[perturbation theory (r²SCAN)] monoclinic AgAlHg₂Te₄ (space group Pc), temperature: 300, bands: hse06, carriers: electrons, doping: 19: electronic permittivity, as AMSET was given it = 9.8
[perturbation theory (r²SCAN)] monoclinic AgIn₂NaSe₄ (space group P2/c): electronic permittivity, as AMSET was given it = 8.9
[perturbation theory (r²SCAN)] trigonal NaRbSb₂Sn₂ (space group P3m1), temperature: 600, bands: hse06, carriers: electrons, doping: 19: electronic permittivity, as AMSET was given it = 10.8
[perturbation theory (r²SCAN)] Bi2SeS2 (space group R-3m), temperature: 900, bands: hse06, carriers: holes, doping: 19: electronic permittivity, as AMSET was given it = 12.9
[perturbation theory (r²SCAN)] cubic Au₃Sb₄Y₃ (space group I4̄3d), temperature: 600, bands: hse06, carriers: holes, doping: 19: electronic permittivity, as AMSET was given it = 22.4
[perturbation theory (r²SCAN)] BiTe4I (space group P3m1), temperature: 600, bands: hse06, carriers: holes, doping: 19: electronic permittivity, as AMSET was given it = 16.7
[perturbation theory (r²SCAN)] tetragonal Ba₂N₂Zn (space group I4/mmm): electronic permittivity, as AMSET was given it = 6.4
[perturbation theory (r²SCAN)] Cu4CdZnO8 (space group I-4), temperature: 900, bands: hse06, carriers: electrons, doping: 19: electronic permittivity, as AMSET was given it = 10.2
[perturbation theory (r²SCAN)] Cu4MgNb2Te8 (space group I-4m2), temperature: 600, bands: hse06, carriers: holes, doping: 19: electronic permittivity, as AMSET was given it = 7.5
[perturbation theory (r²SCAN)] SbAsTe3 (space group C2/m): electronic permittivity, as AMSET was given it = 27.0
[perturbation theory (r²SCAN)] rhombohedral Pb₂SSe (space group R3̄m), temperature: 900, bands: hse06, carriers: holes, doping: 19: electronic permittivity, as AMSET was given it = 15.9
[perturbation theory (r²SCAN)] Te5S (space group C2), temperature: 900, bands: hse06, carriers: electrons, doping: 19: electronic permittivity, as AMSET was given it = 21.2
[perturbation theory (r²SCAN)] orthorhombic AgSe (space group Pbca), temperature: 300, bands: hse06, carriers: holes, doping: 19: electronic permittivity, as AMSET was given it = 10.0
[perturbation theory (r²SCAN)] tetragonal BeCd₄Se₅ (space group I4̄): electronic permittivity, as AMSET was given it = 6.4
[perturbation theory (r²SCAN)] tetragonal Mo₃Sb₅Te₂ (space group I4/mmm), temperature: 600, bands: hse06, carriers: holes, doping: 19: electronic permittivity, as AMSET was given it = 23.7
[perturbation theory (r²SCAN)] tetragonal Ag₂CdGeTe₄ (space group I4̄), temperature: 300, bands: hse06, carriers: electrons, doping: 19: electronic permittivity, as AMSET was given it = 11.7